{"formula": "V13W3", "sg": "Amm2", "xc": "r2SCAN", "(ρλ)_max (worst transport axis) [×10⁻¹⁶ Ω m²]": 4.83}
{"formula": "La2AgAl7", "sg": "P4mm, #99", "xc": "r2SCAN", "(ρλ)_max (worst transport axis) [×10⁻¹⁶ Ω m²]": 58.2}
{"formula": "Pt5AlGe", "sg": "P4/mmm, #123", "xc": "r2SCAN", "(ρλ)_max (worst transport axis) [×10⁻¹⁶ Ω m²]": 17.0}
{"formula": "Ag2Te2Se3", "sg": "P-1", "xc": "r2SCAN+rVV10", "(ρλ)_max (worst transport axis) [×10⁻¹⁶ Ω m²]": 78.9}